DFT results

Crystal & Symmetry & Case & Functional & Remark & Result \\
\hline
Pd2B & Pnnm & Al substituting for B, 1 in 8 & r²SCAN+SOC & - & near-Fermi-level density of states (DOS, window half-width ≈ 0.4 eV) 0.260 states/eV per atom \\
Na2Li2NpO5 & Cm, no. 8 & - & DD-RSH-CAM & - & theoretical energy gap between occupied and unoccupied states 5.869 eV; largest atomic spin magnetic moment 1.490 μB \\
K2TiO3 & Cmcm & - & B3LYP & - & theoretical largest energy gap near the Fermi level 5.489 eV; theoretical energy gap between occupied and unoccupied states 5.489 eV \\
Pt2AgTe3 & P-3m1, no. 164 & neutral Te self-interstitial, 36-atom simulation cell, with respect to the elemental phases & DFT-PBEsol & doubtful: a label or description may not fit the structure that was computed & formation energy E_f 0.45 eV \\